First-principles data

| crystal | symmetry | system | experimental value | theory | remark | work function [eV] |
|---|---|---|---|---|---|---|
| IrPdSi$_2$ | P2$_1$/m | (001) face, thickness t = 12.1 Å | - | HISS | - | 4.74 |
| CaMgCu | Pbcm | (100) surface, 5.7 Å film | - | vdW-DF2 | - | 1.83 |
| V$_3$B$_4$ | Immm | (010) face, thickness t = 7.5 Å | - | HISS | - | 4.58 |
| PdGa$_3$ | Cmcm | (100) face, thickness t = 8.5 Å | - | GGA-PBEsol | - | 4.10 |
| MoRhCo$_2$ | P3m1 | (11$\bar{2}$0) face, thickness t = 8.0 Å | - | LDA | - | 4.22 |
| WRh$_2$Cu | - | (100) film, ~8 Å thick ({110} of the parent tetragonal lattice), outermost Cu replaced by Ag | - | GGA-PBEsol | - | 4.96 |
| Ta$_5$Mo$_4$Co | P4/mmm | (110) face, thickness t = 6.8 Å | - | GGA-PBEsol | - | 4.77 |
| Ta$_2$NbW$_3$ | Cmmm | (010) face, thickness t = 13.6 Å | - | HSE | - | 4.84 |
| LaRh$_6$In$_5$ | Cmmm | (010) face, thickness t = 20.4 Å | - | GGA-PBEsol | - | 4.65 |
| K$_2$MgCoH$_6$ | P$\bar{3}$m1 | (11$\bar{2}$0) face, thickness t = 11.5 Å | - | LDA | - | 2.71 |
| HfNb3CN2 | Imm2 | (010) surface, 11.1 Å film | - | r²SCAN | - | 3.22 |
| NbRu$_3$ | P6$_3$/mmc | (0001) face, thickness t = 6.5 Å | - | HSE | doubtful: the k-mesh, or the interpolation on it, may be too coarse | 4.44 |
| Pd$_8$Al | - | (001) film, thickness ≈ 8 Å, Si substituted for the outermost Al | - | GGA-PBEsol | - | 5.10 |
| PdAuSn | I4mm | (110) face, thickness t = 12.5 Å | - | LDA | - | 4.96 |
| Zr$_2$TaC$_2$N | P3m1 | (11$\bar{2}$0) face, thickness t = 8.1 Å | - | HSE | - | 3.01 |
| Zr$_6$VGa$_2$ | - | (10-10) film, approximately 13 Å thick, indexed in the ordered unit cell, with Sn on the outermost Ga sites | - | HSE | - | 3.82 |
| hcp Co | - | (0001) face, thickness t = 17.9 Å | work function 5.2 eV (single crystal, (0001) face, angle-resolved photoemission) | HSE | doubtful: the cells may be in different spin or electronic states, so their differences needn't come from the stated change | 4.70 |
| MgPd$_5$Al$_4$ | P4/mmm | (110) face, thickness t = 8.6 Å | - | r2SCAN+D3(BJ) | - | 4.63 |
| VMnRuZn | F$\bar{4}$3m | (110) face, thickness t = 8.3 Å | - | BEEF-vdW | doubtful | 4.77 |
| Y$_2$Pt$_4$InAl | - | (10-10) film, thickness: approx. 8 Å | - | GGA-PBEsol | - | 3.93 |
| Nb2CSb | R-3m | (11-20) surface, 9.8 Å film | - | BLYP | - | 3.49 |
| CaRuIrSi$_2$ | I$\bar{4}$m2 | (100) face, thickness t = 8.2 Å | - | r²SCAN | - | 4.31 |
| Y6Ru5Ag | Immm | (001) surface, 14.3 Å film | - | r²SCAN | - | 3.64 |
| SrLaPt$_2$P$_2$ | P$\bar{3}$m1 | (11$\bar{2}$0) face, thickness t = 6.2 Å | - | HISS | doubtful | 3.79 |